ZnCdTe2 (P-4m2) / PBEsol+D3(BJ) / V/N 30.4 Å³/atom
niobium digermanide (P3_212, No. 153), neutral Ge-site vacancy, periodic cell with 27 atoms / PBE (remark: doubtful: the average over energy may be far from the value at the Fermi level itself, and can even change the other way) / D(E) averaged from about 0.4 eV below to about 0.4 eV above E_F 0.404 states/eV per atom
monoclinic CDP (P2_1/m, No. 11), P-site Si, 1/4 substitution / r2SCAN / total magnetic moment per cell 1 μB / maximum spin magnetic moment on a single atom 0.139 μB
PdCoGe2 (100) surface (Pmn2_1, No. 31), film thickness 6.8 Å / r2SCAN / workfunction 4.55 eV
Li4H4SeSO10 (P1) / PBE0@PBE / computed band-gap energy 7.29 eV
Al2GaN3 (P3m1, No. 156), neutral antisite Al on the Ga sublattice (site 1 of 2), 48-atom supercell, referenced to the pure elements / MACE-MPA-0 (machine-learned potential) / formation enthalpy -1.88 eV
Sn3Rb (P6_3/mmc, No. 194) / vdW-DF-cx (remark: doubtful) / D(E) averaged from about 0.2 eV below to about 0.2 eV above E_F 0.479 states/eV per atom
MoGeSi (010) surface (Fdd2, No. 43), film thickness 8.8 Å / PET-MAD-S 1.6 (machine-learned potential) / specific surface energy 1.62 J/m²
SnGeO4 (100) surface (P-42_1m, No. 113), film thickness 9.3 Å / PBE+D3(BJ) (remark: doubtful: it includes the strain energy of another functional's geometry) / specific surface energy 1.24 J/m²
orthorhombic tridymite (silicon dioxide) (C222_1, No. 20), (110) surface plane, film thickness 4.4 Å / SevenNet-0+D3(BJ) (machine-learned potential) / specific surface energy 0.66 J/m²; vs experimental value: SiO2 (amorphous): mean surface energy 0.259 J/m² (296 K, surface enthalpy, dried precipitated silica gel, heat of solution calorimetry)
CuAu3 (110) surface (P4/mmm, No. 123), film thickness 4.1 Å / EAM (force field) / specific surface energy 1.48 J/m²
boron nitride (P-6m2, No. 187), free-standing 2D crystal, 3 ML / LDA / VBM depth below vacuum 6.03 eV
zinc-blende GaSb (F-43m), (110) surface, 17.6 Å film / PBE / specific surface energy 0.45 J/m²
MoSnS4 (Pmmn, No. 59) / PBE+D3(BJ) / length of lattice vector a 3.346 Å / unit-cell parameter b 11.52 Å / c 6.212 Å / volumetric mass density 4.757 g/cm^3 / average distance from each atom to its closest neighbor 2.446 Å / average interlayer spacing 5.759 Å
NbTiC (11-20) surface (P3m1, No. 156), film thickness 7.6 Å / PBE / workfunction 3.28 eV
Cu3BeO4 (P3m1, No. 156), O-site N (site 1 of 4), dopant: N, 25% / PBE / D(E) averaged from about 0.4 eV below to about 0.4 eV above E_F 0.598 states/eV per atom
Eu2SeS (P4/mmm) / PBEsol / volumetric mass density 6.907 g/cm^3 / average distance from each atom to its closest neighbor 2.921 Å / average distance d_avg from S to the 6 nearest atoms 2.922 Å / average distance d_avg from Se to the 6 nearest atoms 2.922 Å
AlGaIn2O6 (R3, No. 146), neutral antisite Al on the Ga sublattice, 40-atom supercell, referenced to the pure elements / PBE / formation enthalpy -2.82 eV
Si3C2Ge (Imm2), (100) surface, 6.4 Å film / PET-OMAD-S (machine-learned potential) / specific surface energy 1.67 J/m²
rutile chromium dioxide (001) surface, film thickness 7.2 Å / r2SCAN / net magnetic moment μ 0.67 μB per atom
Rb5CsO6 (Imm2, No. 44) / PBE+D3(BJ) / V/N 23.0 Å³/atom
WZrC (P3m1, No. 156) / SevenNet-l3i5 (machine-learned potential) / wavenumber of the lowest-lying optical phonon at the Brillouin zone centre (negative if imaginary) 135.8 cm⁻¹
YAgCs2F6 (Fm-3m, No. 225), neutral antisite Y on the Ag sublattice, 40-atom supercell, referenced to the pure elements / SevenNet-l3i5 (machine-learned potential) / formation enthalpy -4.54 eV
Au2K2GeSe4, (010)-cut slab, thickness t ≈ 10 Å (ordered-cell indices), S substitution at the outermost Se sites / PBE / VBM depth below vacuum 5.12 eV
SnGeS2 (010) surface (Cm, No. 8), film thickness 5.9 Å / PET-OMAD-S (machine-learned potential) / specific surface energy 0.48 J/m²
CaK2C2O6 (R-3m, No. 166), K-site Sr, 1/8 substitution / r2SCAN / substitutional energy 1.09 eV
wurtzite boron phosphide (10-10) surface, film thickness 8.3 Å / MACE-MPA-0 (machine-learned potential) / specific surface energy 1.45 J/m²
VNbO4 (I4_1md, No. 109) / PBEsol / D(E) averaged from about 0.4 eV below to about 0.4 eV above E_F 0.407 states/eV per atom / near-E_F spin polarization 75.54 % / G_VRH 104.2 GPa / Young's modulus E in the Hill approximation 271.3 GPa / C11 481.7 GPa / C12 41.93 GPa
SnGeSi6O16 (C2/m, No. 12) / SevenNet-l3i5 (machine-learned potential) / K_0 259 GPa
M'-yttrium tantalate (010) surface (P2/c, No. 13), film thickness 10.8 Å / BLYP / VBM depth below vacuum 7.22 eV
ditungsten boride (I4/mcm, No. 140), neutral interstitial H atom, B-rich case, periodic cell with 24 atoms / r2SCAN+SOC (remark: doubtful: it includes the strain energy of another functional's geometry) / formation enthalpy 0.89 eV
GeSi5 (100) surface (I-4m2, No. 119), hydrogen-terminated film, 7.8 Å thick / HSE06@PBE / computed lowest direct band-gap energy E_dir 1.901 eV